DFT results

a-(SnO2)0.625(Al2O3)0.25(GeO2)0.125 was studied in r2SCAN with HSE06's shift (remark: a learned potential made the glass), where its n (λ = 633 nm) equals 1.912.
Within r2SCAN with HSE06's shift, a-(In2O3)0.71(Ga2O3)0.29 (remark: a learned potential made the glass) is found to have a n (λ = 633 nm) of 2.070.
Within r2SCAN with HSE06's shift, a-(ZnO)0.73(GeO2)0.148(Al2O3)0.058(WO3)0.063 (remark: a learned potential made the glass) is found to have a n (λ = 633 nm) of 1.927.
Within r2SCAN with HSE06's shift, a-Si0.7La0.16Al0.14O0.426N0.949 (remark: a learned potential made the glass) is found to have a n (λ = 633 nm) of 1.983.
Within r2SCAN with HSE06's shift, amorphous In79Ga16Si5 oxide (remark: a learned potential made the glass) is found to have a n (λ = 633 nm) of 2.072.
a-(ZnO)0.73(GeO2)0.27 was studied in r2SCAN with HSE06's shift (remark: a learned potential made the glass), where its n (λ = 633 nm) equals 1.931.
Within r2SCAN with HSE06's shift, amorphous Si54H34N12 at 2.168 g/cm³ (remark: a learned potential made the glass; this method failed a lab check: refractive index) is found to have a n (λ = 633 nm) of 3.130.
Within r2SCAN with HSE06's shift, amorphous Si50N25H17O8 at 2.467 g/cm³ (remark: a learned potential made the glass; this method failed a lab check: refractive index) is found to have a n (λ = 633 nm) of 2.690.
a-(In2O3)0.471(ZnO)0.412(HfO2)0.118 was studied in r2SCAN with HSE06's shift (remark: a learned potential made the glass), where its n (λ = 633 nm) equals 2.115.
Within r2SCAN with HSE06's shift, amorphous In85Si15 oxide (remark: a learned potential made the glass) is found to have a n (λ = 633 nm) of 2.015.
Within r2SCAN with HSE06's shift, a-(In2O3)0.299(SiO2)0.35(Ga2O3)0.161(SnO2)0.19 (remark: a learned potential made the glass) is found to have a n (λ = 633 nm) of 1.880.
a-(In2O3)0.429(SnO2)0.571 was studied in r2SCAN with HSE06's shift (remark: a learned potential made the glass), where its n (λ = 633 nm) equals 2.118.
Within r2SCAN with HSE06's shift, amorphous Si57La37Ge6 oxide (remark: a learned potential made the glass) is found to have a n (λ = 633 nm) of 1.744.
Within r2SCAN with HSE06's shift, a-(In2O3)0.739(HfO2)0.261 (remark: a learned potential made the glass) is found to have a n (λ = 633 nm) of 2.120.
Within r2SCAN with HSE06's shift, a-(Ga2O3)0.173(SnO2)0.347(Al2O3)0.16(ZnO)0.32 (remark: a learned potential made the glass) is found to have a n (λ = 633 nm) of 1.921.
a-(ZnO)0.75(SiO2)0.25 was studied in r2SCAN with HSE06's shift (remark: a learned potential made the glass), where its n (λ = 633 nm) equals 1.821.
amorphous Si61Zn39 oxide was studied in r2SCAN with HSE06's shift (remark: a learned potential made the glass), where its n (λ = 633 nm) equals 1.599.
Within r2SCAN with HSE06's shift, a-Si38N47H15 (at.%, density 2.810 g/cm³) (remark: a learned potential made the glass; this method failed a lab check: refractive index) is found to have a n (λ = 633 nm) of 2.084.
Within r2SCAN with HSE06's shift, amorphous Ga93In7 oxide (remark: a learned potential made the glass) is found to have a n (λ = 633 nm) of 1.909.
a-(In2O3)0.266(SiO2)0.38(MgO)0.177(ZnO)0.177 was studied in r2SCAN with HSE06's shift (remark: a learned potential made the glass), where its n (λ = 633 nm) equals 1.826.
a-Si74C26 (at.%, density 2.487 g/cm³) was studied in r2SCAN with HSE06's shift (remark: a learned potential made the glass; this method failed a lab check: refractive index), where its n (λ = 633 nm) equals 3.752.
a-Si8B37N28H27 (at.%, density 1.893 g/cm³) was studied in r2SCAN with HSE06's shift (remark: a learned potential made the glass; this method failed a lab check: refractive index), where its n (λ = 633 nm) equals 2.074.
Within r2SCAN with HSE06's shift, a-(SnO2)0.71(ZnO)0.29 (remark: a learned potential made the glass) is found to have a n (λ = 633 nm) of 2.081.
Within r2SCAN with HSE06's shift, amorphous In60Al24Ge16 oxide (remark: a learned potential made the glass) is found to have a n (λ = 633 nm) of 1.954.